Simulation summary

compound & symmetry & lab value & functional & result \\
\hline
D022 tantalum trialuminide & I4/mmm, tetragonal & a = 5.433 Å (D0_22, enlarged cell, a is sqrt2 times conventional) & AM05 & lattice parameter along the a axis 3.828 Å; lattice constant c 8.492 Å \\
iron trigallide (FeGa$_3$) & P4$_2$/mnm, tetragonal & a = 6.263, c = 6.556 Å (tP16) & MS2 & lattice parameter along the a axis 6.177 Å; lattice constant c 6.441 Å \\
cubic barium fluoride & Fm$\bar{3}$m, cubic & zone-centre LO phonon 334 cm⁻¹ (fluorite, far-IR reflectance) & BLYP & maximum Gamma-point phonon wavenumber with the LO-TO correction 317 cm^-1; zone-centre longitudinal optic mode frequency 317 cm^-1 \\
thenardite-type cadmium orthosilicate & - & - & optB86b-vdW & ΔH$_f$ -1.96 eV/atom \\